interface of SrTiO3 with Sr0.5Ba0.5TiO3, (001) orientation, at the in-plane lattice constant of NdScO3 | a dielectric-dependent hybrid + spin-orbit coupling | valence band offset ΔE_v (positive if lower in Sr0.5Ba0.5TiO3) -0.0609 eV | theoretical bandgap of SrTiO3 3.33 eV | theoretical bandgap of Sr0.5Ba0.5TiO3 3.18 eV
Fm-3m Pd(111) on Pnma BiCuS2(001) | r²SCAN+rVV10 | shortest interatomic distance across the interface 2.29 Å | interface dipole 0.0953 eV
ScPtSb(110) (F-43m) on KCl(100) (Fm-3m), fit 3 | r²SCAN+rVV10 | work of separation per unit area 0.553 J m-2 | shortest interatomic distance across the interface 2.62 Å | interface dipole 1.89 eV
Rh(001)/Bi2O3(010) (bismite type) interface | r²SCAN+rVV10 | film–substrate separation 1.45 Å
CaO(100) (Fm-3m)/P(010) (Cmce) junction | r²SCAN+rVV10 with HSE06 band edges | valence band offset ΔE_v (positive if lower in P) -0.937 eV | conduction band offset ΔE_c (positive if lower in P) 3.98 eV
LaInO3(001) (Pnma) on InGaAs2(100) (P-4m2) [zincblende (110)] | r²SCAN+rVV10 | work of separation per unit area 1.39 J m-2 | shortest interatomic distance across the interface 1.88 Å | interface dipole -0.968 eV
CaYNi in Cmcm | DFT-r2SCAN | magnetic moment per atom 0.0 μ_B/atom
Mn3Rh/amorphous Al2O3 interface | DFT-r2SCAN (remark: a learned potential made the glass) | workfunction of the detached gate metal 4.42 eV | unrelaxed work of separation 1.66 J m-2
Sr2TiO4(001) (I4/mmm)/WS2(0001) (P63/mmc) junction | r²SCAN+rVV10 with HSE06 band edges | valence band offset ΔE_v (positive if lower in WS2) 0.0728 eV | conduction band offset ΔE_c (positive if lower in WS2) 2.10 eV
Cmcm Y3Ge4(001) on R3m InSe(0001) | r²SCAN+rVV10 with HSE06 band edges (remark: this method failed a lab check: a barrier's change between two metals on one substrate) | Schottky barrier Φ_n 0.349 eV | Schottky barrier Φ_p 0.775 eV
Pd(111)/La2SiO5(100) (X1 oxyorthosilicate type) interface | r²SCAN+rVV10 with HSE06 band edges | Schottky barrier Φ_n 3.60 eV
Cu(111)/PbWO4(101) (scheelite type) interface | r²SCAN+rVV10 | film–substrate separation 2.21 Å
BiBrTe/PtTeS heterobilayer | HSE06 with r²SCAN's spin-orbit shift | theoretical bandgap of PtTeS 1.23 eV | theoretical bandgap of BiBrTe 1.41 eV
Mo(110) on InTaO4(−111) (wolframite structure) | r²SCAN+rVV10 (remark: this method failed a lab check: a work of adhesion's change between two substrates) | interface separation energy 2.22 J m-2 | adhesion energy W_ad (capped at twice the metal's surface energy) 2.22 J m-2 | contact angle θ 110 °
Rh(001)/LaAlO3(10−10) (rhombohedral perovskite type) interface | r²SCAN+rVV10 with HSE06 band edges | Schottky barrier Φ_n 2.21 eV
Co(0001) (P63/mmc) deposited on KLaO2(0001) (R-3m) | r²SCAN+rVV10 with HSE06 band edges (remark: this method failed a lab check: a barrier's change between two metals on one substrate) | Schottky barrier Φ_n 4.45 eV | Schottky barrier Φ_p 0.679 eV
PrMg2(110) (Fd-3m) on AgInS2(101) (I-42d) | r²SCAN+rVV10 (remark: this method failed a lab check: work of separation) | work of separation per unit area 2.40 J m-2
TiSi2(111) (Fddd) on TmOI(001) (P4/nmm) | r²SCAN+rVV10 (remark: this method failed a lab check: work of separation) | work of separation per unit area 0.284 J m-2
Immm Sr2PdO3(001) on P63/mmc MoTe2(0001) | r²SCAN+rVV10 with HSE06 band edges | valence band offset ΔE_v (positive if lower in MoTe2) 0.164 eV | conduction band offset ΔE_c (positive if lower in MoTe2) 0.986 eV
TaB(010) (Cmcm) deposited on MnO2(100) (P42/mnm), fit 2 | r²SCAN+rVV10 with HSE06 band edges (remark: this method failed a lab check: a barrier's change between two metals on one substrate) | Schottky barrier Φ_n 0.138 eV | Schottky barrier Φ_p 1.64 eV
Al(111) (Fm-3m) on Mg2PN3(100) (Cmc21), fit 2 | r²SCAN+rVV10 (remark: this method failed a lab check: work of separation) | work of separation per unit area 1.35 J m-2
KNbO3(010) (Amm2) on SnO2(110) (P42/mnm), fit 2 | r²SCAN+rVV10 | work of separation per unit area 1.58 J m-2 | shortest interatomic distance across the interface 2.01 Å | interface dipole -1.53 eV
Sn(100)/HfN(001) (rock salt type) interface | r²SCAN+rVV10 | interface separation energy 1.91 J m-2 | adhesion energy W_ad (capped at twice the metal's surface energy) 1.19 J m-2 | contact angle θ 0 ° | film–substrate separation 2.64 Å
TaNbO4 in I41, partner: Ag(111) | DFT-r2SCAN | work of adhesion at the interface with Ag(111) calculated with the r2SCAN functional 0.27 J m-2